Calculated properties

1. wurtzite gallium nitride, Ge-Fe pair (Ge<sub>Ga</sub>–Fe<sub>Ga</sub>), charge 0, spin 2, about C1 symmetry, nucleus: Ga with 4 N at 1.91 to 1.96 Å, 3.19 Å from the atom with the most spin: PBEsol on HSE06 geometries C<sub>Q</sub>(⁶⁹Ga) -9.06 MHz, integrated spin magnetization in the atom's Voronoi volume 0.009 electrons
2. β-gallium oxide, Os substitutional on Ga, charge +2, spin 3/2, on the Ga site with 6 O at a mean 2.00 Å, about Cs symmetry, nucleus: Ga with 4 O at 1.81 to 1.93 Å, 3.47 Å from the atom with the most spin, mean of 2 alike: r2SCAN on HSE06 geometries C<sub>Q</sub>(⁶⁹Ga) 28.4 MHz, integrated spin magnetization in the atom's Voronoi volume 0.004 electrons
3. monoclinic IGZO (P2/m), Co substitutional on Ga, Ga and Zn ordered in rows, charge -1, spin 3/2, about Cs symmetry, nucleus: Ga with 5 O at 1.85 to 2.20 Å, 3.31 Å from the atom with the most spin, mean of 2 alike: PBEsol on HSE06 geometries (remark: the sign means little, as η is near 1) C<sub>Q</sub>(⁶⁹Ga) -14.1 MHz